Calculated properties

r2SCAN+U run on Mg4Co3Al2Sn3O16 (space group Cm) finished: volume per atom = 11 Å³ per atom
r2SCAN run on MgTeO4 (space group P2/c) finished: κph,a (300 K, r2SCAN BTE) = 11.55 W/(m K), component of the lattice thermal conductivity tensor along b at room temperature (DFT-r2SCAN, BTE) = 10.29 W/(m K), lattice thermal conductivity along the c axis at room temperature (BTE, r2SCAN) = 15.69 W/(m K), thermal-conductivity-weighted median phonon mean free path at room temperature from r2SCAN BTE calculations = 58.8 nm, direction-averaged phonon thermal conductivity of the isotopically pure crystal at room temperature from the Boltzmann transport equation with r2SCAN = 12.89 W/(m K), 4-phonon to total scattering rate ratio for heat-carrying modes (phonon BTE, r2SCAN, 300 K) = 2.9 %
r2SCAN+U run on Li4Al3Cr3Sb2O16 (space group Cm) (remark: without LO-TO splitting) finished: highest optical phonon frequency at Γ = 826 cm^-1
r2SCAN+rVV10 run on Tl2SnTeSe4(1 1 0) surface (space group I4/mcm) (remark: may be polar) finished: specific surface energy = 0.5 J m-2
r2SCAN run on In5Ge (space group Cmmm) finished: volume per atom = 25 Å³ per atom
r2SCAN run on Mg2Si (space group Fm-3m) finished: lattice thermal conductivity along the most conductive direction at room temperature (BTE, r2SCAN) = 12.46 W/(m K)
r2SCAN run on Hf3Ni4Si4 (space group Immm) finished: formation enthalpy = -0.9 eV/atom
r2SCAN+rVV10 run on Ag2CuAsTe4 (space group I-42m) finished: net magnetization = 0.0 μB per atom